At the r²SCAN level, dissolved Hf in Ni2Si (No. 62) (Δμi ≤ 0 and vacancy E_f ≥ 0 as the only bounds on the rich limits, no limits from other compounds) (remark: this method missed its lab check) shows a Q (V_Ni mechanism, equilibrium, Ni-rich, from the most stable site) of 4.13 eV and an equilibrium activation energy for diffusion by the Ni vacancy mechanism, relative to its most stable site (Si-rich limit) of 1.90 eV.